DFT results

| Compound | Space group | Theory | Heat of formation [eV per atom] |
|---|---|---|---|
| In<sub>3</sub>GaO<sub>6</sub> | Ia-3 | HSE06 | -1.67 |
| DyMgAg | P-62m | r²SCAN | -0.28 |
| AsTe3 | R-3m | r²SCAN | 0.12 |
| Si<sub>64</sub>O | R-3m | r²SCAN | -0.04 |
| CaFe2B6 | Immm | r²SCAN | -0.35 |
| LaCuW<sub>2</sub>O<sub>8</sub> | P-1 | r²SCAN | -2.47 |
| InAl2P3 | Cc | r²SCAN | -0.62 |
| Zr<sub>3</sub>Se | P4<sub>2</sub>/n | r²SCAN | -0.79 |